crystal; space group; system; method; remark; result
N_2O≡Si dangling bond near the Si(001)/Si4O5N2 interface; -; 1.9 Å into the amorphous Si4O5N2 from interface 1, total charge 0, reaction: Si-H + NH3 → Si-NH2 + H2; DFT-HSE06; "one path at one site in one model; an end point may not be fully relaxed; not checked against measurements"; product-state energy referenced to the isolated neutral passivated defect and gaseous NH3 -0.14 eV
the gas-phase reaction Al(N(CH3)2)2Br → Al(N(CH3)2)Br + N(CH3)2; -; -; RPBE//PBE0-D3(BJ); not checked against measurements; heat of reaction, ΔH, at 298 K 305.1 kJ mol⁻¹
ordered Ge0.25Si0.75; #115; phosphorus interstitial (P_i), an ordered alloy; DD-RSH-CAM; -; "nearest-neighbour P–Si distance, charge state +1 2.23 Å; nearest-neighbour P–Si distance, charge state 0 2.18 Å; nearest-neighbour P–Si distance, charge state -1 2.15 Å"
freestanding (110)-oriented monoclinic HfO2 (P21/c) thin film with a thickness of 12 cation layers; -; bare; r2SCAN+rVV10; not checked against measurements; "E_surf (mean of both faces) 1.9 J m⁻²; excess energy over the monoclinic bulk crystal (space group P21/c) 375.0 meV per cation; absolute vacuum-level difference between the two surfaces 0.00 eV"
an interstitial O2 molecule in amorphous InGaZnO4 of low density (5.24 g/cm³); -; at a site beside a void where it rests at charge 0 as a triplet O2 molecule, with O bonded to no metal, and O bonded to no metal, Fermi level at the conduction band minimum, against O2 gas; DFT-r2SCAN; "a learned potential made the glass; not checked against measurements, and a related check on crystals missed; without dispersion; one site in one model"; "formation energy in charge state 0 -0.16 eV; formation energy in charge state -1 -0.38 eV; formation energy in charge state -2 -0.58 eV"
gas-phase dissociation NiCl2(NHMe2)⁻ → NiCl(NHMe2) + Cl⁻; -; -; ωB97M-V//ωB97X-D3(BJ); not checked against measurements; energy change on dissociation at 0 K 1.70 eV
HfGa2-type TiAl2; -; r2SCAN structure; LAK + Boltzmann transport with a constant relaxation time; "the same calculation in r2SCAN missed its lab check on Hall coefficients for a constant mean free path; so anisotropic that a polycrystal's value can lie far from the mean"; "ordinary Hall effect (OHE) coefficient in a weak a-axis magnetic field at 295 K (negative for electrons) -0.484 ×10⁻¹⁰ m³/C; low-field ordinary Hall coeff. (295 K, B ∥ c, n-type negative) -5.58 ×10⁻¹⁰ m³/C; ordinary RH at 295 K (low-field limit, directional average, negative if electron-like) -2.18 ×10⁻¹⁰ m³/C"
the gas-phase reaction Ga(guan) → Ga + guan; -; guan: N,N'-diisopropyl-2-dimethylamidoguanidinato; PBE0-D3(BJ); -; "Ga-N bond distance to the departing ligand in the reactant complex 2.114 Å; overall Wiberg-Mayer bond order between the leaving ligand and the rest of the complex 1.10; q_Bader(LG), reactant (LG = leaving group) -0.61 e; non-ZPE-corrected dissociation energy to fragments in their unrelaxed geometries 435 kJ mol⁻¹"